Calculated properties

[r2SCAN+rVV10] pristine MgO(100), F atom (bonded to C, and to Mg of the surface; one of 2 alike) of intact adsorbed CF2, coverage 0.71 × 10¹⁴ cm⁻² (remark: at best metastable, as a reacted form is lower): F–C bond length = 1.45 angstrom, F–Mg bond length to the surface = 2.22 angstrom, z − z(top heavy atom of the adsorbate-free surface) = 2.0 angstrom
[RPBE on rescaled r2SCAN geometries] AlCTa2 (space group P63/mmc, no. 194), H in an interstitial position, alternative low-energy position, H with 3 Ta, 3 Al and 1 C neighbors, 2.09 Å from the closest Ta site of the perfect crystal (remark: not checked against measurements): ΔE without ZPE vs. the lowest-energy r2SCAN site (H next to 3 Al and 2 Ta) = -0.01 eV
[DFT (r2SCAN)] ruthenium metal (space group P63/mmc, no. 194), substrate-free layer, 0.43 nm thick, parallel to the (0001) plane, [11-20] transport, 2 ML slab, 300 K (remark: not checked against measurements): width-normalized ballistic conductance at ΔE_F = -0.2 eV = 9.77 G₀/nm, width-normalized ballistic conductance at ΔE_F = -0.1 eV = 9.58 G₀/nm, width-normalized ballistic conductance at ΔE_F = +0.1 eV = 9.20 G₀/nm, width-normalized ballistic conductance at ΔE_F = +0.2 eV = 12.0 G₀/nm
[ωB97X-D3(BJ)] the gas-phase protolysis InCl3 + HCOOH → In(HCOO)Cl2 + HCl: ΔS_r(T = 298 K, P = 1 bar) = -24.3 J/(mol K), zero-point energy correction to the reaction enthalpy = -10.6 kJ/mol
[PBE0-D3(BJ) on r2SCAN+rVV10 geometries] hydrogenated amorphous silicon carbonitride (a-SiCN:H, 21 at.% H, Si46N32C26H28 cell), reaction Si-C + H2O → Si-OH + H-C of one molecule with one Si-C bond, for the bond that gave the lowest TS in the search (remark: barely checked against measurements; the glass is a bond-switching model; this glass's gap and easiest reactions may be those of defects; probably about 0.2 eV too low, to judge by coupled cluster on molecules): activation energy E_a from the lowest-energy pre-reaction state at the bond = 0.58 eV
[ωB97M-V//ωB97X-D3(BJ)] gas-phase electron-impact dissociative ionization e + CuHF → CuH⁺ + F + 2e (remark: not checked against measurements): minimum energy thermochemically required for the reaction at 0 K = 12.72 eV
[HSE06 on r2SCAN+rVV10 geometries] Mg-doped layered hexagonal ZnO (33.3% of cation sites, layers held flat), lattice-matched in plane to wurtzite (0001), biaxially strained by +1%, one SQS supercell (Zn32Mg16O48) (remark: not checked against measurements): valence-band edge referenced to that of the wurtzite film, with anion-site alignment = 0.08 eV, conduction band offset (this phase's CBM minus the wurtzite film's, aligned on the anions) = 0.50 eV
[LAK on r2SCAN geometries] amorphous InGaZnO4 quenched at 3 K/ps, O atom (bonded to 2 In, 1 Ga and 1 Zn; 3.77 Å from the defect) at an O vacancy holding one H (charge +1; as H on metal; the missing O was bonded to 1 In, 1 Ga and 2 Zn; nearest metals Zn at 1.7 Å, Zn at 1.8 Å, Ga at 2.1 Å, In at 3.0 Å and Zn at 3.2 Å) (remark: such values missed their lab check; a learned potential made the glass; includes a lasting rearrangement of the glass): NQCC C_Q for ¹⁷O = -1.45 MHz
[optB88-vdW//rev-vdW-DF2] NO adlayer on the Si-terminated PtSi(011) surface (axes b < a < c), surface cell area 1.58 nm² (remark: not checked against measurements; the surface itself rearranges): average binding energy per adsorbate at 5.7 per nm², with negative meaning bound = -1.47 eV, average binding energy per adsorbate at 6.3 per nm², with negative meaning bound = -1.42 eV
[r2SCAN ΔSCF on r2SCAN+rVV10 geometries] bare Al(111), surface Al atom (bonded to 9 Al, and to Ti of the adsorbate; level with the adsorbate-free surface's top heavy atom; one of 2 alike) beside intact adsorbed TiCl4, coverage 0.91 per nm² (remark: its lab check passed, but had no case like this): BE(Al 2p3/2) relative to the Fermi edge with single-line experimental calibration = 72.46 eV, XPS chemical shift of Al 2p3/2 from the substrate component = -0.19 eV, initial-state Al 2p3/2 chemical shift referenced to the substrate signal = -0.21 eV, final-state contribution to the Al 2p3/2 core-level shift relative to the substrate peak = 0.02 eV
[transition-state theory on optB88-vdW//r2SCAN+rVV10 (no better than guessing on published processes)] adsorbate-free TiN(100) paired with non-crystalline SiO2 bearing 4.1 OH per square nanometre, initial uptake of MoCl5 after the inhibitor methanethiol (100 Pa; a layer with a one-molecule gap in each cell wherever it stays), gas-phase precursor at a pressure of 10 Pa (remark: r2SCAN+rVV10 missed its lab check on sticking probabilities; first steps on ideal surfaces, not a film's selectivity; one patch of a glass that a learned potential made; the limits are for a further step that takes 1 s or no time; the slab has a lower form; this approach missed its lab check on selectivity; uptake on SiO2 may be too low; uptake on TiN(100) is rough): lower end of the estimated range of log10 of the TiN(100) versus SiO2 uptake-rate ratio at 400 °C = -3.5, upper bound on log10(r_TiN(100)/r_SiO2) at 400 °C = 0.4
[LAK on r2SCAN geometries] a-In–Ga–Zn–O with cation ratio In:Ga:Zn = 1:1:4, O atom (bonded to 1 Ga and 3 Zn; 2.83 Å from the defect) at an O vacancy (charge +2; the missing O was bonded to 1 In and 3 Zn; nearest metals Zn at 1.9 Å, Zn at 2.1 Å, In at 2.2 Å, Zn at 2.5 Å and Zn at 3.6 Å) (remark: such values missed their lab check; a learned potential made the glass): NQCC C_Q for ¹⁷O = -3.82 MHz
[r2SCAN+rVV10] a-Si:H (10% H, H12Si108 cell), reaction Si-H + H2 → Si-H + H2 of one molecule with one Si-H bond, site-averaged over 3 representative bonds (remark: this method missed its lab check on reaction energies; a learned potential made the glass; some cells of the glass have a lower form; an exchange, so it measures only a rearrangement of the glass): reaction energy E_rxn (w.r.t. the isolated molecule and bare glass, by-product outgassed, negative if downhill) = 0.00 eV
[DFT (r2SCAN)] amorphous In2O3, In atom (bonded to 5 O; to 6 O without the defect; 2.50 Å from the defect) at interstitial H (charge -1; as H on metal; nearest metals In at 1.8 Å, In at 2.3 Å, In at 2.5 Å, In at 2.5 Å and In at 3.2 Å) (remark: not checked against measurements; a learned potential made the glass; usually not the lowest form at this charge; without the cell's charged background, about 0.2 eV higher per unit of positive charge; with the core hole its sign may differ): In 1s XPS binding energy shift (initial-state approximation) referenced to the mean of all In sites in the defect-free film = -0.06 eV, defect-induced initial-state shift in the In 1s binding energy of the same atom = 0.09 eV
[DFT (PBEsol)] Pb (space group Fm-3m), (100) surface, unreconstructed (remark: not checked against measurements): specific surface energy = 0.4 J/m^2 [observed: Pb (Fm-3m): mean surface energy = 0.56 J/m² (generally measured just below the melting point)]
[r2SCAN+rVV10] a free-standing (011) film of 8 cation layers cut from polar orthorhombic (Pca21) HfO2, polar axis c, with 1 HCl taken up on each face per 37 Å² cell (remark: not checked against measurements; it may have no barrier to the lower form; only metastable): mean metal–ligand bond distance ⟨d⟩ in metal layer 7 numbered from the positive polar face = 2.120 angstrom, mean metal–ligand bond distance ⟨d⟩ in metal layer 8 numbered from the positive polar face = 2.133 angstrom
[r2SCAN+rVV10//rev-vdW-DF2] C2H5 on Rh(211) (remark: the same calculation in rev-vdW-DF2 missed its lab check; the slab's lower magnetic state isn't used): E_form using CH4 gas and H2 gas as references = 0.56 eV
[LC-ωPBE-D3(BJ)/SMD//B3LYP-D4] the aqueous oxidation of the Si-C bond of Si(OH)3-CH2SiH3 (a cluster model of SiC or SiCO) by H2O2 with F⁻, 3 further explicit waters, etchant at 1 mol/L, its parts already together, multistep oxidation (remark: this method missed its lab check): free energy of the pre-reaction complex with respect to the isolated reactants at 25 °C = 4.3 kJ/mol, ΔG_IM relative to the sum of the isolated reactants (adduct intermediate, T = 25 °C) = 68.8 kJ/mol, Gibbs energy of the second transition state relative to the separated reactants (C-O forms, Si-C breaks, O-O breaks and H transfer, 25 °C) = 181.8 kJ/mol, ΔG of the product complex vs. separated reactants (25 °C) = -300.5 kJ/mol
[DFT (PBEsol)] zinc-blende GeSi, Co_i migration, an ordered alloy, path: the lowest for long-range travel, charge +1 (remark: a rival form or path lies close; not checked against measurements): volume of migration, defined as +∂E_m/∂p = 0.4 Å3, dE_m/dε for in-plane biaxial strain, (001) plane (ε > 0 in tension, min. over orientations) = -2 meV/%, dE_m/dε for in-plane biaxial strain, (001) plane (ε > 0 in tension, max. over orientations) = -2 meV/%, minimum strain derivative of the migration barrier over orientations, uniaxial stress along [110] (tensile strain positive) = -15 meV/%, maximum strain derivative of the migration barrier over orientations, uniaxial stress along [110] (tensile strain positive) = 12 meV/%
[r2SCAN+rVV10//rev-vdW-DF2] CH3C(CH3)NC(CH3)O on Cu(111) (remark: the same calculation in rev-vdW-DF2 missed its lab check on binding energies): Gibbs free energy change on adsorption (harmonic) at 200 °C and 10 Pa = 0.23 eV, Gibbs free energy change on adsorption (harmonic) at 300 °C and 10 Pa = 0.55 eV, Gibbs free energy change on adsorption (harmonic) at 400 °C and 10 Pa = 0.86 eV
[ωB97M-V//PBE0-D3(BJ)] the gas-phase reaction Hf(NHtBu)(OMe)3 → Hf(NH2)(OMe)3 + Me2C=CH2 (remark: not checked against measurements): ΔH_298K for the reaction = 68.6 kJ/mol, reaction free energy at 298 K and 1 bar = 9 kJ/mol, reaction free energy at 500 K and 1 bar = -34 kJ/mol, reaction free energy at 700 K and 1 bar = -77 kJ/mol
[r2SCAN+rVV10] Y-substituted wurtzite Al0.75Sc0.25N (16.7% cation-site substitution), zero external stress, random alloy modelled by one Al28Sc12Y8N48 SQS, no domain walls (remark: not checked against measurements): piezoelectric stress coefficient e33 = 2.54 C/m², piezoelectric stress coefficient e31 = -0.77 C/m², piezoelectric stress coefficient e15 = -0.31 C/m², effective e31 of a clamped film = -2.45 C/m²
[transition-state theory on r2SCAN+rVV10] amorphous Si3N4 with 4.3 NH2 and 4.3 NH per nm², reaction N-H* + Ru(PhEt)(Et-chd) → N-Ru(Et-chd)(PhEt·H)* (Ru(PhEt)(Et-chd) = (1-ethyl-1,4-cyclohexadiene)(ethylbenzene)ruthenium) at a full inhibitor layer of acetylacetone (enol) (bound by Hacac + NH2* → C5H7O2* + NH3; 3.4 per nm²), 1.16 nm² cell, gas at 10 Pa (remark: not checked against measurements; crowded by its periodic images; from a constrained structure, not a true saddle; its edge-sharing tetrahedra may be unusually reactive; one patch of a glass that a learned potential made; the slab has a lower form; with estimated vibrations): log10 of the pre-exponential factor for the reaction from the adsorbed state in s⁻¹ at 250 °C = 12.6, log10 of the rate constant from the adsorbed state in s⁻¹ at 250 °C = -65.4
[r2SCAN+rVV10//rev-vdW-DF2] Al(N(CH3)2)2(dmap) adsorbed on Al/Ni-terminated NiAl(110), dmap: 1-dimethylamino-2-propoxide (remark: the same calculation in rev-vdW-DF2 missed its lab check on binding energies): Gibbs free energy change on adsorption (harmonic) at 200 °C and 10 Pa = -0.96 eV, Gibbs free energy change on adsorption (harmonic) at 300 °C and 10 Pa = -0.62 eV, Gibbs free energy change on adsorption (harmonic) at 400 °C and 10 Pa = -0.27 eV